Calculated properties

Crystal & System & Method & Remark & ¹⁷O quadrupolar coupling constant C_Q [MHz] \\
\hline
amorphous InGaZnO4 & O atom (bonded to 1 In, 1 Ga and 2 Zn; 3.73 Å from the defect) at interstitial H (charge -1; as a hydroxyl; nearest metals Zn at 2.2 Å, Zn at 2.3 Å, Ga at 2.4 Å, In at 2.7 Å and In at 3.0 Å) & HSE06 on r²SCAN geometries & such values missed their lab check; a learned potential made the glass; it may ionize in a larger cell; metals trap two of the electrons, and in HSE06 such forms are almost never as stable as charge +1; includes a lasting rearrangement of the glass & 2.88 \\